First-principles data

Calculations on the Br_Te defect in PbCdTe2 (lead cadmium telluride) (space group #166) (1 in 14) with DFT (PBE) yield a substitution energy E_sub of -0.79 eV. Calculations on the Zn_Al defect in CoAgAl2 intermetallic (space group #123) (1 in 16) with DFT (PBEsol) yield a substitution energy E_sub of 0.49 eV. Calculations on a neutral As vacancy in Mg2AsI (space group R3m) (28-atom cell) with HSEsol yield a computed largest eigenvalue gap in the neighborhood of the Fermi level of 1.871 eV, a computed ε(lowest unoccupied) − ε(highest occupied) of 0.147 eV and a maximum site-projected spin moment of 0.018 μB. Calculations on the In_Mg defect (site 1 of 2) in MgS (magnesium sulfide) (space group #186) (1 in 16) with DFT (PBEsol) (remark: doubtful: the moment doesn't fit the electron count, so bands are partly filled on this k-mesh) yield a total spin magnetic moment of the cell of 0.556 μB and a maximum site-projected spin moment of 0.109 μB. Calculations on the V_Pd^{0} defect (next to 6 In and 3 Lu) in LuPdIn intermetallic (space group #157) (27-atom cell) with DFT (PBEsol) yield a density of states within about 0.4 eV of the Fermi energy of 0.561 states/eV per atom. With rev-vdW-DF2, we obtain for a 2D slab of SnGeSeTe (space group #6) (2 layers) (remark: doubtful) an IP of 4.17 eV. With DFT (PBE), we obtain for the (100) facet of D022 Ni3V (3.5 Å film) an average nearest-neighbor distance of 2.365 Å, a z_max − z_min of the slab's atomic positions of 1.863 Å and a shortest interatomic distance of 2.338 Å. Calculations on the V_Ni^{0} defect (site 5 of 5) in Mn3Co2Ni7 intermetallic (space group #10) (24-atom cell) with DFT (r2SCAN) yield a mean radial displacement of the defect's first coordination shell (positive outward) of -0.007 Å and a greatest distance moved by any host atom of 0.101 Å.